crystal; space group; system; functional; remark; result
Ag2InGaO4; C2/m; -; DFT-r2SCAN; -; V/N 13.3 Å3/atom
orthorhombic Mg3Rh3Ga; Cmmm, No. 65; -; DFT-r2SCAN; -; compression modulus 106 GPa
trigonal Hf2(CN2)N2; P-3m1, No. 164; substitutional Pd impurity at the Hf site (Pd_Hf); the study of a defect (r2SCAN, against HSE06's band edges); -; E_form (mid-gap Fermi level, growth conditions favoring the defect) 3.87 eV
rock-salt TaC; Fm-3m; (100) surface; DFT-r2SCAN; on (100), next to C and Ta; "energy barrier for H2 dissociation from the molecularly adsorbed state (r²SCAN) 0.69 eV; H2 dissociation barrier starting from the gas-phase molecule at the r2SCAN level 0.6 eV; adsorption energy ΔE_ads of H2 dissociated into neighboring fragments, calculated with r2SCAN 0.42 eV; r²SCAN transition state energy for dissociative chemisorption of H2 0.60 eV"